crystal & space group & case & method & remark & result \\
\hline
H-terminated Si(100)-(2×1), one H per surface dimer atom & - & reaction Ru(chd)(CO)3 → Ru(chd)(CO)2* + CO (Ru(chd)(CO)3 = tricarbonyl(1,3-cyclohexadiene)ruthenium), 1.18 nm² cell, gas at 10 Pa & transition-state theory on rev-vdW-DF2//r2SCAN+rVV10 & not checked against measurements & log10 k in s⁻¹ for the product desorption step at 250 °C 13.0 \\
Mg-substituted polar orthorhombic HfO$_2$ with Mg on 9.38% of cation sites and 4.69% of the O sites vacant to compensate it & - & stress-free, one quasi-random Hf29Mg3O61 cell, single domain, axis 1 the long one and 3 along the polarization as counted from fluorite & HSE06 hybrid DFT & not checked against measurements & piezoelectric modulus e$_{31}$ -0.28 C/m²; piezoelectric modulus e$_{32}$ -0.79 C/m²; piezoelectric modulus e$_{15}$ 0.12 C/m²; piezoelectric modulus e$_{24}$ 0.82 C/m² \\
HF$_2$⁻-induced splitting of Si(OSiH$_3$)F$_2$-OSiH$_3$ (SiO$_2$ model cluster) at its Si–O bond under aqueous conditions & - & 3 further explicit waters, etchant at 1 mol/L, a second alternative to the lowest path found, associative path & LC-ωPBE-D3(BJ)/SMD//B3LYP-D4 & this method missed its lab check & Gibbs free energy of activation ΔG‡ at 25 °C for the greatest climb from the reactants or any previously reached minimum 37.9 kJ mol⁻¹ \\
Zn-site-doped ZnO (P63mc, [La]/([La]+[Zn]) = 2.78%, N_La = 1.2×10²¹ cm⁻³) & - & periodic array of neutral dopants, at the undoped r2SCAN lattice, no spin-orbit coupling & TASK on r2SCAN geometries & the same calculation in HSE06 missed its lab check & computed shift in bandgap energy from the undoped to the doped crystal (host-like band edges) 0.010 eV \\
α-Al2O3 & R-3c & Fe on Al's site, charge 0, spin 5/2, about C3 symmetry, nucleus: Al with 6 O at 1.85 to 1.98 Å, 3.47 Å from the atom with the most spin, mean of 3 alike & HSE06 hybrid DFT & the isotropic part lacks core polarization & a$_{iso}$(²⁷Al) 0.99 MHz; b(²⁷Al) = (A$_∥$ − A$_{iso}$)/2 0.58 MHz \\
SiH3N(CH3)2 adsorbed on Si-terminated ZrSi2(021) (axes c < a < b) & - & - & optB88-vdW//rev-vdW-DF2 & the same calculation in rev-vdW-DF2 missed its lab check on binding energies & ΔG$_{ads}$ (harmonic approximation, 200 °C, 10 Pa) 0.41 eV; ΔG$_{ads}$ (harmonic approximation, 300 °C, 10 Pa) 0.71 eV; ΔG$_{ads}$ (harmonic approximation, 400 °C, 10 Pa) 1.01 eV \\
an isolated pair of neutral Sc and Br atoms & - & lowest electronic state found, relative to the separate atoms & scalar-relativistic CCSD(T) & not checked against measurements; less sure, as one determinant describes the pair poorly & pair interaction energy at an interatomic distance of 1.1 Å 82.74 eV \\
rhombohedral ZnInGaO$_4$ & R3m & $\mathrm{Ti_{In}}$ & DD-RSH-CAM & a further charge may be stable; this method missed its lab check & maximum stable charge state, q$_{max}$ 1 e; lowest charge state that is stable 0.00 e \\
SiH3(NMe2) adsorbed on amorphous HfO2 with 6.7 F per nm² & - & coverage 0.84 per nm², intact & r2SCAN+rVV10 & one small patch, and a learned potential made the glass; the surface is metastable, as it has a lower form & total Bader charge summed over the adsorbate atoms, net of nuclear charge 0.08 e; shift in the local vacuum level above the surface upon adsorption -0.74 eV \\
monoclinic (P21/c) ZrO2 with Ti on 12.5% of the cation sites & - & clamped to the polar phase's (111) plane at 0% biaxial strain, in its own lowest orientation, one quasi-random Zr28Ti4O64 cell & GGA-PBEsol & not checked against measurements; the monoclinic phase is strongly distorted & short lattice constant of the pseudocubic cell 5.050 Å; intermediate pseudo-cubic cell parameter 5.144 Å; longest pseudocubic lattice constant 5.381 Å \\
orthorhombic TiSi$_2$ & Cmcm & $\mathrm{P_{Si}}$, the 4c Si site whose nearest neighbor is Si at 2.51 Å & GGA-PBEsol & not checked against measurements & formation energy relative to the most stable P site in the extreme Ti-rich limit, where a native defect has zero formation energy 0.17 eV; formation energy relative to the most stable P site in the extreme Si-rich limit, where a native defect has zero formation energy 0.17 eV; defect formation energy relative to the lowest-energy P site, with chemical potentials halfway between their extremes 0.17 eV \\
capture of a free electron by vapor-phase CH$_3$CF$_2$ with dissociation to CF$_2$⁻ + CH$_3$ & - & parent molecule: 1,1-difluoroethyl radical & ωB97M-V//ωB97X-D3(BJ) & not checked against measurements & thermochemical reaction threshold ΔE(0 K) 2.34 eV \\
gas-phase reaction YCl2(SH) → YCl2 + SH & - & - & CCSD(T)//PBE0-D3(BJ) & not checked against measurements & reaction enthalpy for bond cleavage at 298 K 390.5 kJ mol⁻¹ \\
Ni & Fm-3m & in shear on (111) along [11-2], other stresses relaxed & r2SCAN meta-GGA & - & shear force per unit deformed area at 1.4% shear strain 1.19 GPa; shear force per unit deformed area at 3.5% shear strain 2.73 GPa; shear force per unit deformed area at 7% shear strain 4.71 GPa; shear force per unit deformed area at 10.5% shear strain 5.98 GPa; shear force per unit deformed area at 12.2% shear strain 6.28 GPa; shear force per unit deformed area at 14% shear strain 6.36 GPa \\
(0001) plane of graphite & - & one impact of a neutral 14 eV Ar atom, incident at 60° from the normal, on a line that passes 1.79 Å from C at the top and 1.37 Å from C at the top, slab at 0 K, depths below the host's highest atom, negative above it & r2SCAN molecular dynamics & one trajectory, not a mean & total kinetic energy of the slab atoms after 51.3 fs 1.59 eV; total kinetic energy of the slab atoms after 70.5 fs 1.97 eV; total kinetic energy of the slab atoms after 89.7 fs 1.87 eV; total kinetic energy of the slab atoms after 118.4 fs 1.66 eV; total kinetic energy of the slab atoms after 137.6 fs 1.96 eV; total kinetic energy of the slab atoms after 179 fs 2.56 eV \\
β-Si$_3$N$_4$(0001) with 6.0 NH$_2$/nm² and 6.0 NH/nm² & - & band of the scissor of NH2 bonded to Si (6 modes per cell) at the reacting site before the step N-MoF5* + NH3 → N-MoF4(NH2)* + HF (earlier: MoF6 binds at N-H and loses F as HF; one surface proton had also moved), 1.5 nm² cell & GGA-PBEsol & not checked against measurements & infrared intensity per cell for polarization perpendicular to the surface 150 km/mol \\
SnS-type SnSe monolayer & - & at +2% strain along the zigzag axis with the other axis held, in a form with the cell's two metals shifted opposite ways, on the polar form's lattice & r2SCAN+rVV10 & not checked against measurements & energy relative to the polar phase 64.29 meV per 4-atom cell \\
ruthenium at the symmetric [1$\bar{1}$0] tilt boundary Σ3 (112) of fcc copper & - & substituting for Cu, 1.6 solute atoms per nm² & r2SCAN + Landauer transport & this method missed its lab check on pure metals' clean boundaries; may not be converged & increase in resistance-area product over the clean boundary 0.211 fΩ m²; area-specific resistance 0.316 fΩ m²; average electron reflection coefficient 26.3 %; conductance per area from the Landauer formula 0.8306 ×10¹⁵ S/m² \\
bare TiC(100) & - & surface Ti atom (bonded to 5 C; 0.1 Å below the surface's top heavy atom; one of 13 alike) & r2SCAN+rVV10 & - & minimum bond distance r$_{min}$(Ti–C) 2.08 Å; longest Ti–C bond length 2.16 Å \\
Sr-substituted polar orthorhombic HfO$_2$ with Sr on 3.12% of cation sites and 1.56% of the O sites vacant to compensate it & - & (111) film at 0% biaxial strain, one quasi-random Hf31SrO63 cell & r2SCAN+rVV10 & - & ⟨Z*⟩ of Sr 2.65 e; ⟨Z*⟩ of Hf 5.17 e; ⟨Z*⟩ of O -2.59 e \\
a 5-atom Ta cluster on bare MgO(100) & - & lowest form found, unreacted with the surface & rev-vdW-DF2 & the same calculation in r2SCAN+rVV10 missed its lab check; the program warned about an electronic state & average adatom–adatom binding energy per atom of the cluster, isolated-adatom reference (positive = attractive) 3.57 eV; energy to remove one atom from the cluster as an isolated adatom 4.91 eV; excess energy per atom relative to the bulk metal 2.79 eV; mean adsorption energy per atom relative to free atoms (positive = exothermic) 5.47 eV; binding energy relative to separate adsorbed clusters of 3 and 2 atoms (positive if bound) 6.05 eV \\
anatase TiO2 & I41/amd & vacancy of Ti, charge -3, spin 1/2, about C2v symmetry, nucleus: Ti with 6 O at 1.80 to 2.16 Å, 1.98 Å from the atom with the most spin, mean of 2 alike & DD-PBE0 on HSE06 geometries & this charge is never the stable one & isotropic HFCC of titanium-47 4.08 MHz; ⁴⁷Ti anisotropic hyperfine coupling b (A∥ = a + 2b) -0.17 MHz; nuclear quadrupole coupling constant C$_Q$ of ⁴⁷Ti -15.8 MHz; spin density integrated over the atom's Voronoi cell -0.028 electrons \\
gas-phase dissociative electron attachment e⁻ + BBr3(NCMe) → BBr2(NCMe)⁻ + Br & - & NCMe: acetonitrile & CCSD(T)//ωB97X-D3(BJ) & not checked against measurements & thermochemical reaction threshold ΔE(0 K) 1.23 eV \\
4H-SiC & P63mc & interstitial Co & r2SCAN with HSE06 band edges & a lower state may be missing; less sure for a partly filled d or f shell; a charge may not be stable; the host's gap may be too narrow & transition level ε(+1/0) measured from the VBM 1.68 eV; transition level ε(+1/0) measured down from the CBM 1.46 eV; transition level ε(0/-1) measured from the VBM 1.83 eV; transition level ε(0/-1) measured down from the CBM 1.31 eV \\